r2SCAN predicts that Sn2Si3GeSb8 (Pm) has a formation energy from the elements of 0.2 eV per atom.